Calculated properties

Q: What does PBEsol on rescaled r2SCAN geometries give for a free-standing 0.59 nm thick (101) film of MoSi2 in I4/mmm (6 atomic layers, both faces Si-terminated and cut 0.99 Å above the next Mo layer) (remark: not checked against measurements)?
A: The formation energy per atom relative to the parent bulk crystal at 0 K is 0.714 eV atom⁻¹ and the (E − E_bulk)/A at 0 K (A the nominal surface area) is 2.55 J m⁻².